DFT results

Cs$_{3}$PaS$_{6}$Sn$_{2}$ (C2/m, no. 12) by r2SCAN+rVV10 shifted to the HSE06 gap -> refractive index at long wavelengths 2.47, electronic permittivity 6.08, refractive index at 589 nm 2.67, birefringence at long wavelengths 0.266, birefringence at 589 nm 0.380, onset of direct absorption at 1 per μm 2.62 eV
F$_{6}$Te (Pnma, no. 62) by r2SCAN+rVV10 shifted to the HSE06 gap -> onset of direct absorption at 1 per μm 7.56 eV, calculated onset above band gap 0.40 eV, onset of direct absorption at 10 per μm 7.81 eV, direct absorption at 589 nm 0.00 per μm, efficiency of an ideal solar cell 0.5 μm thick by direct absorption 0.0 %
SrCuRuO5 (C2/c) by r2SCAN+U -> mean Bader charge (Sr) 1.66 e, mean Bader charge (Cu) 1.18 e, mean Bader charge (Ru) 2.27 e, mean Bader charge (O) -1.02 e
Ba$_{2}$Pd (Pnnm, no. 58) by r²SCAN -> resistivity times mean free path along worst axis 72.1 ×10⁻¹⁶ Ω m²
Pd$_{5}$SbSc$_{6}$ (Cmmm, no. 65) by r²SCAN -> unscreened plasma energy of free electrons 3.56 eV, least unscreened plasma energy over polarisations 3.08 eV, lowest plasmon 12.61 eV, plasmonic quality −ε1/ε2 at 633 nm 0.31, sunlight absorbed by an opaque piece 43 %, daylight through a 10 nm film 51 %
Al$_{8}$Fe$_{4}$Sc (I4/mmm, no. 139) by r²SCAN -> log moment slope with log volume 1.60, hydrostatic bulk modulus 121 GPa
inverse Heusler Fe$_{2}$RuSi by r²SCAN -> wavelength (dip in reflectance) 410 nm, reflectance (dip in reflectance) 45 %
Pd$_{2}$PtZn$_{4}$ (Cmmm, no. 65) by r²SCAN -> field gradient Vzz (Pd) -2.52 ×10²¹ V/m², field gradient's asymmetry (Pd) 0.61, quadrupole coupling size (Pd) 40.2 MHz, highest NQR line (Pd) 11.4 MHz
La2PtAl6Si4 (R-3m) by r²SCAN -> states at the Fermi level 0.24 per eV per atom
OsSc$_{2}$Tl (P4/mmm, no. 123), 189Os Mössbauer resonance by r²SCAN -> isomer shift against a source of ¹⁸⁹Ir (Os) -1.04 mm/s
SrCoO2Br (Cmcm) by r2SCAN+U -> largest spin moment within a sphere 1.74 μB
KCo2Se3 (P21/m) by r²SCAN -> electron density of states mass 8.0 m_e, effective density of conduction states at 300 K 5.6e+20 per cm³, distance to the next conduction band of its spin 0.00 eV, hole mass 2.0 m_e, hole density of states mass 3.4 m_e, effective density of valence states at 300 K 1.6e+20 per cm³